Simulation summary

| formula | case | theory | remark | electron-impact ionization rate constant (Maxwellian EEDF, T$_e$ = 2 eV) [m³/s] | electron-impact ionization rate constant (Maxwellian EEDF, T$_e$ = 3 eV) [m³/s] | electron-impact ionization rate constant (Maxwellian EEDF, T$_e$ = 5 eV) [m³/s] | electron-impact ionization rate constant (Maxwellian EEDF, T$_e$ = 10 eV) [m³/s] |
|---|---|---|---|---|---|---|---|
| gaseous GeOCl | name: chlorooxogermanium | binary-encounter-Bethe (BEB) theory on Hartree-Fock orbitals with an ωB97M-V threshold | not checked against measurements; its ionization threshold is unsure | 1.4e-16 | 1.3e-15 | 9.1e-15 | 4.9e-14 |
| gaseous TeEt2 | name: diethyltellurium | binary-encounter-Bethe (BEB) theory on Hartree-Fock orbitals with an ωB97M-V threshold | not checked against measurements | 1.1e-15 | 6.3e-15 | 3.1e-14 | 1.3e-13 |
| gaseous PbBr2 | name: lead dibromide | binary-encounter-Bethe (BEB) theory on Hartree-Fock orbitals with an ωB97M-V threshold | not checked against measurements; too low, as an outer core shell is left out | 5.2e-16 | 4.1e-15 | 2.4e-14 | 1.1e-13 |
| gaseous SiH(NEt2) | name: (diethylamido)hydridosilicon | binary-encounter-Bethe (BEB) theory on Hartree-Fock orbitals with an ωB97M-V threshold | not checked against measurements | 7e-16 | 4.5e-15 | 2.5e-14 | 1.2e-13 |
| gaseous TiF4(NH3) | name: amminetetrafluorotitanium | binary-encounter-Bethe (BEB) theory on Hartree-Fock orbitals with an ωB97M-V threshold | not checked against measurements; Hartree-Fock's electronic state may differ from DFT's | 2.2e-17 | 3.5e-16 | 4.1e-15 | 3.5e-14 |
| gaseous MnOF2 | name: difluorooxomanganese | binary-encounter-Bethe (BEB) theory on Hartree-Fock orbitals with an ωB97M-V threshold | not checked against measurements; its ionization threshold is unsure; Hartree-Fock's electronic state may differ from DFT's | 1.5e-17 | 2.3e-16 | 2.6e-15 | 2.2e-14 |
| gaseous AsFCl2 | name: dichlorofluoroarsine | binary-encounter-Bethe (BEB) theory on Hartree-Fock orbitals with an ωB97M-V threshold | not checked against measurements | 1.2e-16 | 1.3e-15 | 1e-14 | 6.1e-14 |
| gaseous RuI(CO) | name: carbonyliodoruthenium | binary-encounter-Bethe (BEB) theory on Hartree-Fock orbitals with an ωB97M-V threshold | not checked against measurements; Hartree-Fock's electronic state may differ from DFT's; a ground state's spin is unsure | 9.2e-16 | 5.6e-15 | 2.8e-14 | 1.1e-13 |
| gaseous FeCp(NH2) | name: amido(cyclopentadienyl)iron | binary-encounter-Bethe (BEB) theory on Hartree-Fock orbitals with an ωB97M-V threshold | not checked against measurements; its ionization threshold is unsure; Hartree-Fock's electronic state may differ from DFT's | 7.5e-16 | 4.7e-15 | 2.5e-14 | 1.2e-13 |
| gaseous Pd(PF3)2 | name: bis(trifluorophosphine)palladium | binary-encounter-Bethe (BEB) theory on Hartree-Fock orbitals with an ωB97M-V threshold | not checked against measurements; Hartree-Fock's electronic state may differ from DFT's | 2.5e-16 | 2e-15 | 1.3e-14 | 7.7e-14 |
| gaseous Co(allyl) | name: (allyl)cobalt | binary-encounter-Bethe (BEB) theory on Hartree-Fock orbitals with an ωB97M-V threshold | not checked against measurements; its ionization threshold is unsure; Hartree-Fock's electronic state may differ from DFT's | 9.1e-16 | 4.5e-15 | 2.1e-14 | 8.7e-14 |
| gaseous CoO | name: cobalt monoxide | binary-encounter-Bethe (BEB) theory on Hartree-Fock orbitals with an ωB97M-V threshold | not checked against measurements; Hartree-Fock's electronic state may differ from DFT's | 2.3e-16 | 1.4e-15 | 7.4e-15 | 3.3e-14 |
| gaseous MoCl4(PMe3) | name: tetrachloro(trimethylphosphine)molybdenum | binary-encounter-Bethe (BEB) theory on Hartree-Fock orbitals with an ωB97M-V threshold | not checked against measurements; Hartree-Fock's electronic state may differ from DFT's | 7e-16 | 5.4e-15 | 3.6e-14 | 1.9e-13 |
| gaseous RuH(CO) | name: carbonylhydridoruthenium | binary-encounter-Bethe (BEB) theory on Hartree-Fock orbitals with an ωB97M-V threshold | not checked against measurements; Hartree-Fock's electronic state may differ from DFT's | 4.3e-16 | 2.8e-15 | 1.6e-14 | 7e-14 |
| gaseous SnF(NH2) | name: amidofluorotin | binary-encounter-Bethe (BEB) theory on Hartree-Fock orbitals with an ωB97M-V threshold | not checked against measurements | 2.2e-16 | 1.7e-15 | 1e-14 | 5.1e-14 |
| gaseous Mo(NtBu)2 | name: bis(tert-butylimido)molybdenum | binary-encounter-Bethe (BEB) theory on Hartree-Fock orbitals with an ωB97M-V threshold | not checked against measurements; Hartree-Fock's electronic state may differ from DFT's; a ground state's spin is unsure | 1.2e-15 | 7.2e-15 | 4.1e-14 | 2e-13 |